Crystal; Symmetry; System; Functional; Remark; Result
La3Au2Si4; C2/m; (110) surface, 7.9 Å film; HSE12; -; work function 3.15 eV
Zn2Si2PSbAs2; C2; -; DFT-PBEsol; -; bulk modulus 73 GPa
Li2UBr6; C2/m; -; TASK; -; net moment 0.22 μB/atom
manganese chromium tungsten oxide (MnCr2WO8); Cmmm; neutral Cr vacancy defect (VCr), 24 atoms per supercell, pure elements as reference; DFT-r2SCAN; "not the ground state; doubtful"; defect formation energy 6.97 eV
TiIrAl2 intermetallic; -; (100) surface slab, ~8 Å thick, outermost Al replaced by Si; DFT-HSE06; -; work function 4.21 eV
NbCo5Al4 intermetallic; P4/mmm; -; DFT-PBEsol; -; density of states within about 0.4 eV of the Fermi level 0.505 states/eV per atom
Hf2SnS6; P-31m; sheet, 3 layers; DFT (LDA); -; calculated band gap 0.63 eV
magnesium indium bromide (MgInBr3); Pnma; -; DFT-HSE06; -; calculated band gap 2.82 eV
lanthanum silver silicide (LaAg2Si2); I4/mmm; (100) surface, 8.5 Å thin film; DFT-PBEsol; -; work function 3.91 eV
Ti4IrCo intermetallic; P4/mmm; (110) surface, 8.5 Å thin film; DFT-r2SCAN; -; surface energy 2.20 J/m2
Sc3Ni2Ga intermetallic; P4/mmm; (110) surface, 4.5 Å thin film; DFT-r2SCAN; -; surface energy 1.33 J/m2
vanadium gallium carbide (V8GaC4); P-1; neutral vanadium vacancy defect (Va_V) (site 4 of 4), 26 atoms per supercell, pure elements as reference; mBEEF; doubtful: it includes the strain energy of another functional's geometry; defect formation energy 3.92 eV
Sn2SSe3; P2/m; 2D sheet, 1 monolayer; rev-vdW-DF2; doubtful; ionization energy 6.30 eV
CuMnGaS3; P1; -; DFT-PBEsol; -; largest spin moment on one atom 3.896 μB
BiLaO2Se; P21/m; -; LAK; -; mean electron mass 0.83 m_e
Pd8Sn intermetallic; I4/mmm; (110) surface, 11.7 Å thin film; vdW-DF-C09; -; work function 5.04 eV
Sc4Ir3 intermetallic; R-3m; (0001) surface, 14.6 Å thin film; r²SCAN+SOC; -; work function 2.88 eV
niobium cobalt antimonide (Nb4Co5Sb5); I-4; neutral Co vacancy defect (VCo) (7-fold site), 28 atoms per supercell, pure elements as reference; r²SCAN+rVV10; doubtful: it includes the strain energy of another functional's geometry; defect formation energy 2.10 eV
Ga7As5Sb2; Cm; neutral Sb vacancy defect (VSb) (site 2 of 2), 42 atoms per supercell, pure elements as reference; vdW-DF; doubtful: it includes the strain energy of another functional's geometry; defect formation energy 0.81 eV
Mg3ZnO4; Cm; (010) surface, 4.9 Å film; HISS; -; calculated band gap 4.80 eV
VRh intermetallic; Cmmm; (100) surface, 11.5 Å thin film; vdW-DF; -; density of states within about 0.2 eV of the Fermi level 1.218 states/eV per atom
strontium ruthenium iron oxide (Sr4RuFe3O12); P4/mmm; -; DFT-HSE06; doubtful: the cells may be in different spin or electronic states, so their differences needn't come from the stated change; "density of states within about 0.4 eV of the Fermi level 0.027 states/eV per atom; spin polarisation near the Fermi level 59.87 %"
FeSbSe(010) surface; P21/c; 12.1 Å thin film; HISS; -; ionization energy 4.99 eV
niobium nickel boride (NbNiB2); Pnma; (001) surface, 8.1 Å thin film; DFT-HSE06; -; calculated band gap 0.00 eV
PtCu6 intermetallic; P-1; -; DFT-HSE06; -; volume 12.5 Å³/atom
Au2SnBi2; P21/m; (010) surface, 4.3 Å film; DFT-r2SCAN; -; "mean distance to the nearest neighbour 2.807 Å; distance between the film's outermost nuclei 3.057 Å; shortest distance between two atoms 2.803 Å"
TaPt intermetallic; P4/mmm; -; HSE12s; -; "density of states within about 0.2 eV of the Fermi level 0.417 states/eV per atom; mean Fermi velocity 7.805 10⁵ m/s"
LaNiIn intermetallic; P-62m; (10-10) surface, 6.4 Å thin film; GAM; -; density of states within about 0.2 eV of the Fermi level 0.920 states/eV per atom
LiCaCl3; R3c; -; TM; -; "calculated widest gap near the Fermi level 5.855 eV; calculated gap between filled and empty levels 5.855 eV"
Ge3Si7; I-4m2; neutral Si vacancy defect (VSi) (site 1 of 4), in the silicon-rich limit, using a cell of 50 atoms; DFT-PBEsol; -; defect formation energy 3.63 eV
HfZr2TiS8; P-3m1; P substituting for S (site 1 of 4), 1 in 24; r²SCAN+D3(BJ)-ATM; -; calculated gap between filled and empty levels 0.000 eV
YAu3Ga2; P-1; neutral Y-on-Au antisite (next to 3 Au, 5 Ga and 2 Y), 24-atom cell; SOGGA; -; density of states within about 0.4 eV of the Fermi level 0.400 states/eV per atom